Calculated properties

formula, space group, system, theory, remark, highest zone-center phonon frequency [cm⁻¹]
tetragonal Ta2BaP2, I4/mmm, -, DFT (PBEsol), without LO-TO splitting, 332
tetragonal Ga5NP4, I-4, -, PET-OMAD-S (machine-learned potential), without LO-TO splitting, 522
tetragonal TiS2, P42/mnm, at 2 GPa, HSE06 hybrid DFT, without LO-TO splitting, 425
trigonal Tl2CsI3, P-3m1, -, WC, without LO-TO splitting, 82
Sc3GaO, Pm-3m, on the lattice of Sc3FeO, BEEF-vdW, without LO-TO splitting, 505
tetragonal VTa5, P4/mmm, -, SevenNet-l3i5 (machine-learned potential), without LO-TO splitting, 205
tetragonal TiSiC2, P-4m2, at 15 GPa, DFT (PBEsol), without LO-TO splitting, 821
hexagonal Al5NiLa3, P-62m, -, DFT (PBEsol), without LO-TO splitting, 285
orthorhombic Be2Cd2SSe3, Amm2, -, HSE06 hybrid DFT, without LO-TO splitting, 509
rhombohedral Sn4SSeTe2, R3m, at 3 GPa, SevenNet-l3i5 (machine-learned potential), without LO-TO splitting, 186
orthorhombic Au4SrBa, Immm, -, DFT (PBEsol), without LO-TO splitting, 125
TlPF6, R-3m, +1.6% biaxial strain in the (0001) plane, r2SCAN meta-GGA, without LO-TO splitting, 796
tetragonal Fe2Pt5Ni, I4/mmm, -, MACE-MPA-0 (machine-learned potential), without LO-TO splitting, 224
Pd6AgAu3In2, Cm, -, PET-MAD-S 1.6 (machine-learned potential), without LO-TO splitting, 180
rhombohedral In4GaAs3P2, R3m, -, vdW-DF2, without LO-TO splitting, 280
InAlS2, I4/mcm, -, HSE06 hybrid DFT, without LO-TO splitting, 524